According to HSE06, ordered Mg₀.₅Hg₀.₅S (space group R3m, rhombohedral) (under 2 GPa) has a computed direct band gap of 1.732 eV. At the PBEsol level, GeHf₂C₃ (space group P3m1, trigonal) (remark: without LO-TO splitting) shows a maximum zone-center phonon frequency (no LO-TO splitting) of 712 cm⁻¹. At the LC-ωPBE level, ZrSiO₄ (space group I4₁/amd, tetragonal) shows a computed E_gap of 12.26 eV. In experiments on it, the band gap is 6.5 eV (body-centred tetragonal, approximate experimental value). At the HISS level, TaNiAl2 (space group P4/mmm) (remark: without LO-TO splitting) shows a maximum zone-center phonon frequency (no LO-TO splitting) of 365 cm⁻¹. At the HSE06 level, ZnGa2SnAs4 (space group I-42m) (on the lattice of CdGa2SnAs4) shows a computed E_gap of 0.59 eV. According to r2SCAN, La3Y2LuSb3P3 (space group Cm) has a lowest zone-center optical phonon frequency (negative if imaginary) of 76.77 cm⁻¹. According to SCAN+rVV10, SnSi₆C (space group P-42m, tetragonal) (+2.4% equibiaxial strain in (001), other strain components zero) has a strain energy per atom of 15.40 meV/atom and a ⟨σ∥⟩ (tension positive) of 5.192 GPa. According to SCAN+rVV10, NiGe (space group Pmmn, orthorhombic) has a density of states N(E) averaged over approximately EF ± 0.2 eV of 0.294 states/eV per atom and a Fermi-surface average of vF of 6.394 10⁵ m/s.